First-principles data

| formula | symmetry | system | theory | remark | result |
|---|---|---|---|---|---|
| antimony sulfobromide (SbSBr) | Pnma, orthorhombic | - | DFT-LDA | - | reciprocal of the direction-averaged inverse hole effective mass 0.536 m0 |
| MgCdWGeO6 | R3 | - | r2SCAN meta-GGA | - | reciprocal of the direction-averaged inverse hole effective mass 1.875 m0 |
| Sc₂InAl₃N₆ | Cm, monoclinic | - | DFT (PBEsol) | - | reciprocal of the direction-averaged inverse hole effective mass 0.884 m0 |
| Ge3Si | R3m | -3% biaxial strain in the (10-10) plane | r2SCAN meta-GGA | - | reciprocal of the direction-averaged inverse hole effective mass 0.123 m0; elastic strain energy 23.70 meV per atom; mean biaxial stress (tension positive) -5.979 GPa |
| yttrium orthoaluminate (YAlO₃) | R32, rhombohedral | - | DFT (PBEsol) | doubtful | reciprocal of the direction-averaged inverse hole effective mass 1.714 m0 |
| Pb₂SSe | Fd-3m, cubic | - | DFT (PBE) | doubtful: the gap is so narrow that the bands may be inverted | reciprocal of the direction-averaged inverse hole effective mass 0.105 m0 |
| BaMgSn₂O₆ | P4/mmm, tetragonal | - | LAK | doubtful | reciprocal of the direction-averaged inverse hole effective mass 1.557 m0 |
| RbLiMgF₄ | P4/mmm, tetragonal | at 8 GPa | WC | - | reciprocal of the direction-averaged inverse hole effective mass 2.299 m0 |
| Ga4Se3S | P3m1 | - | PBE+D3(BJ) | - | reciprocal of the direction-averaged inverse hole effective mass 0.255 m0 |
| thallium lead iodide (TlPbI₃) | Pm-3m, cubic | at 6 GPa | DFT (PBE) | - | reciprocal of the direction-averaged inverse hole effective mass 0.038 m0 |
| Ge₃SiO₈ | P2/m, monoclinic | +2% biaxial strain in the (100) plane, other dimensions held | r2SCAN meta-GGA | - | reciprocal of the direction-averaged inverse hole effective mass 1.355 m0; elastic strain energy 13.60 meV per atom; mean biaxial stress (tension positive) 12.38 GPa |
| anti-bixbyite magnesium phosphide | - | - | DFT (PBEsol) | - | reciprocal of the direction-averaged inverse hole effective mass 0.452 m0 |